DFT results

Within r²SCAN, HfAg3 (100) (P4/nmm) (4.8 Å slab) is found to have a surface energy γ of 1.45 J m-2. Within MACE-MPA-0 (machine-learned potential), the (0001) surface of Fe2Ga3 (P-3m1) (19.5 Å film) is found to have a surface energy γ of 1.30 J m-2. Within r²SCAN, Sr2ZnPBi (010) (P2_1/m) (8.9 Å slab) is found to have a surface energy γ of 0.78 J m-2. Mn2Rh3Ge (11-20) (P-3m1) (4.2 Å slab) was studied in MACE-MPA-0 (machine-learned potential), where its surface energy γ equals 1.56 J m-2. Within r²SCAN, the (100) surface of WRuNi2 (I4/mmm) (5.4 Å film) is found to have a surface energy γ of 3.12 J m-2. Within GGA-PBEsol, Ti2Ga3 (110) (P4/m) (4.4 Å slab) is found to have a surface energy γ of 2.16 J m-2. Within HSEsol, Ti2Rh (001) (I4/mmm) (19.4 Å slab) (remark: doubtful: it includes the strain energy of another functional's geometry) is found to have a surface energy γ of 3.25 J m-2. Within GGA-PBEsol, the (100) surface of CaLa4N4 (I4/m) (8.2 Å film) is found to have a surface energy γ of 0.69 J m-2. Mg2Pd3Sn (11-20) (P-3m1) (11.3 Å slab) was studied in r²SCAN+D3(BJ), where its surface energy γ equals 1.41 J m-2. The (110) surface of PtIn5 (I4/mcm) (7.0 Å film) was studied in r²SCAN, where its surface energy γ equals 0.57 J m-2. Within GGA-PBEsol, the (110) surface of Pb3S2I2 (C2/m) (12.3 Å film) is found to have a surface energy γ of 0.25 J m-2. The (10-10) surface of ZrAu2Al (P63/mmc) (7.6 Å film) was studied in GGA-PBEsol, where its surface energy γ equals 1.86 J m-2.